Calculated properties

shorted metal-ferroelectric-metal structure of Pca2_1 Hf0.5Zr0.5O2(001) with O-terminated IrO2(100) as top and bottom electrodes, 8 cation planes thick, ordered alloy, rutile IrO2 strained to fit the film, abrupt single-domain model, polarization counted from cubic fluorite, with 1/2 O removed for each outermost cation at its top interface
functional: TASK on r²SCAN+rVV10 geometries
remark: not checked against measurements; an electrode reconstructed; such voltages were far off in lab checks, mostly with the wrong sign
built-in potential difference at zero D field (electron SBH, top minus bottom): -0.87 V

reaction Rh(hfac)(CO)2* + O* → Rh(CF3C(O)CC(CF3)O)(CO)2* + OH* on Rh(211) precovered with 5.6 O per nm², 1.78 nm² cell, hfac: hexafluoroacetylacetonate
functional: r²SCAN+rVV10//rev-vdW-DF2
remark: the same calculation in rev-vdW-DF2 missed its lab check on clean surfaces' barriers; the layer rearranges into a higher form than its reference, and a lower one may exist; the slab's lower magnetic state isn't used
ΔE‡ from the separately adsorbed reactants: 1.93 eV

the reaction WBr5(g) + 5/3 NH3(g) → W(s) + 5/6 N2(g) + 5 HBr(g)
functional: CCSD(T) with measured sublimation enthalpies
ΔrH(298 K): 1.02 eV

GeSe2 with an amorphous structure, reaction Se-Se + CH3OH → Se-OCH3 + H-Se of one molecule with one Se-Se bond, at one 2.34 Å bond picked as typical, with the attacked Se bonded to 1 Se and 1 Ge, and the leaving Se to 1 Se and 1 Ge at an angle of 98° to the bond, in the product
functional: r²SCAN+rVV10
remark: a learned potential made the glass
partial charge of the attacked selenium from Bader analysis: 0.24 e
atoms-in-molecules (AIM) net charge of the leaving selenium: -0.14 e
Bader charge q of the O from the incoming molecule: -1.04 e
Bader effective charge of the H atom that undergoes transfer: -0.04 e